Computed values

* Y2Fe17C2 (space group C2/m): r²SCAN shear modulus 82 GPa, Young's modulus 208 GPa
* N6SO2 (space group C2/c): r2SCAN+rVV10 shear modulus 5 GPa, Young's modulus 13 GPa